First-principles data

1. rutile TiO2 (P42/mnm), F on O's site next to Mg on Ti's site, charge 0, spin 1/2, about C1 symmetry, nucleus: Ti with 6 O at 1.85 to 2.11 Å, 2.11 Å from the atom with the most spin: DD-PBE0 on HSE06 geometries (remark: this charge is never the stable one) ⁴⁷Ti isotropic hyperfine coupling constant 2.68 MHz, ⁴⁷Ti anisotropic hyperfine coupling b (A∥ = a + 2b) -0.19 MHz, ⁴⁷Ti quadrupolar coupling constant -13.5 MHz, N↑ − N↓ in the atom's Voronoi cell -0.023 electrons
2. amorphous indium gallium oxide with an atomic In:Ga ratio of 1:5, O atom (bonded to 3 Ga at 1.93 to 1.99 Å), quenched structure 8, no defects: LAK on r2SCAN geometries (remark: such values missed their lab check; a learned potential made the glass) ¹⁷O quadrupole coupling constant (C_Q) 4.05 MHz